{"formula": "low-density amorphous InGaZnO4 (4.75 g/cm³)", "case": "Zn atom (bonded to 4 O at 1.90 to 1.98 Å), non-defective cell, melt-quench realization 4", "xc": "r2SCAN with semicore states", "remark": "such values missed their lab check; a learned potential made the glass", "nuclear quadrupole coupling constant C_Q of ⁶⁷Zn [MHz]": -6.1}
{"formula": "amorphous indium zinc oxide with an atomic In:Zn ratio of 1:3", "case": "Zn atom (bonded to 5 O at 2.01 to 2.20 Å), non-defective cell, melt-quench realization 3", "xc": "r²SCAN", "remark": "such values missed their lab check; a learned potential made the glass", "nuclear quadrupole coupling constant C_Q of ⁶⁷Zn [MHz]": 12.4, "η (EFG)": 0.62}
{"formula": "amorphous In-Ga-Zn-O (In:Ga:Zn = 5:1:6)", "case": "Zn atom (bonded to 4 O; 3.19 Å from the defect) at interstitial H (charge -1; as a hydroxyl; nearest metals Zn at 2.5 Å, In at 2.6 Å, In at 2.6 Å, Ga at 2.7 Å and Zn at 2.9 Å)", "xc": "LAK on r2SCAN geometries", "remark": "such values missed their lab check; a learned potential made the glass; it may ionize in a larger cell; metals trap two of the electrons, and in HSE06 such forms are almost never as stable as charge +1", "nuclear quadrupole coupling constant C_Q of ⁶⁷Zn [MHz]": 18.6}